DFT results

crystal	system	method	remark	result
β-Si3N4(0001) with 6.0 NH2 and 6.0 NH per nm²	etch step (*N)SnF3 + HF(g) → *NH + SnF4(g) (HF breaking the last Sn-N back bond; once the site has reacted with 2 HF; Sn in place of the reacting Si atom; the site also has a dative bond to *NH; the site also has a dative bond to *NH2), 1.50 nm² cell	rev-vdW-DF2//r²SCAN+rVV10	not checked against measurements	reactant adsorption energy (negative if bound) -0.70 eV; reaction energy from separated reactants to separated products 1.14 eV; reaction energy from separated reactants to separated products at the most favorable site found 1.01 eV; energy of reaction from infinitely separated reactants to surface-bound products prior to desorption -1.22 eV; desorption energy E_des of the volatile product 2.36 eV
bare Cu(111)	reaction Mo(CO)6 → Mo(CO)5* + CO* (dissociative adsorption), 0.88 nm² cell	rev-vdW-DF2//r²SCAN+rVV10	not checked against measurements	adsorption energy before reaction (negative if bound) -0.03 eV; reaction energy from separated reactants to product -1.14 eV; E(product, best site found) − E(separated reactants) -1.23 eV
Si(001)-2×1 with H termination	reaction GeH3SiH3(g) + H* → GeH3* + SiH4(g) (exchange with a surface group; the molecule's Ge atom gives one of its own H atoms to the leaving group, and takes the surface's) at a surface Ge atom next to Ge, lateral cell size 2.36 nm²	r²SCAN+rVV10	not checked against measurements	reactant adsorption energy (negative if bound) -0.35 eV; reaction energy from separated reactants to separated products -0.42 eV; net energy change for adsorption plus surface reaction, starting from separated reactants and excluding product desorption -0.57 eV; E_des of the gas-phase product 0.15 eV
clean Si(001)-(2×1) with one top-layer C neighbour that is not bonded to the reaction site, at the nearest like site	reaction SiH3CH3(g) → SiH2CH3* + H* (dissociative adsorption) at the two atoms of one dimer (bare Si and bare Si), lateral cell area of 2.36 nm²	rev-vdW-DF2//r²SCAN+rVV10	not checked against measurements	adsorption energy before reaction (negative if bound) -0.51 eV; reaction energy from separated reactants to product -2.14 eV